{"formula": "Pd3As(100) slab", "sg": "P42/n", "xc": "RPBE", "ΔE_H (RPBE) [eV]": -0.26}
{"formula": "Na2Zr6C5", "sg": "P-3m1", "xc": "r2SCAN+rVV10", "density [g/cm^3]": 4.92, "E_hull (compound itself excluded from the hull) [meV atom⁻¹]": 103, "cohesive energy per atom [eV per atom]": 6.63, "DOS(EF) [per eV per atom]": 0.30}
{"formula": "NiAgAl2", "sg": "Fm-3m", "xc": "r²SCAN", "E_form [eV per atom]": -0.25}
{"formula": "MgHf3N", "sg": "P-3m1", "xc": "r²SCAN", "density [g/cm^3]": 10.45, "E_hull (compound itself excluded from the hull) [meV atom⁻¹]": 74, "cohesive energy per atom [eV per atom]": 5.88, "DOS(EF) [per eV per atom]": 0.67}
{"formula": "Li4Sr3Si2N6", "sg": "C2/m", "xc": "an estimate of Ce³⁺'s light (r2SCAN+U ΔSCF and a learned potential's force constants)", "estimated Ce³⁺ Stokes shift [eV]": 0.21, "estimated FWHM of each of the two Ce³⁺ emission bands at 300 K [meV]": 193}
{"formula": "La2Ni2O5", "sg": "C2/c", "xc": "r2SCAN+U", "density [g/cm^3]": 6.88, "E_hull (compound itself excluded from the hull) [meV atom⁻¹]": 92}
{"formula": "Na2InTi(PO4)3", "sg": "Cc", "xc": "r2SCAN+rVV10", "density [g/cm^3]": 3.42, "E_hull (compound itself excluded from the hull) [meV atom⁻¹]": 40, "cohesive energy per atom [eV per atom]": 5.43}
{"formula": "(CH4)(S8)", "sg": "P2", "xc": "r2SCAN+rVV10", "magnetic moment per atom [μ_B/atom]": 0.00}
{"formula": "Zr3C2N", "sg": "P4/nmm", "xc": "r²SCAN", "magnetic moment per atom [μ_B/atom]": 0.00}
{"formula": "MgIr3Ge2(212) slab", "sg": "Pnma", "xc": "r²SCAN", "workfunction [eV]": 4.71}
{"formula": "HfZnGe", "sg": "I4/mmm", "xc": "r²SCAN", "shear modulus of elasticity [GPa]": 60, "elastic modulus [GPa]": 155}
{"formula": "Pd8GeS(001) slab", "sg": "P-4", "xc": "r²SCAN", "remark": "on (001), with the saddle 0.12 eV below the gas", "r2SCAN activation energy for H2 dissociation from the gas phase [eV]": 0}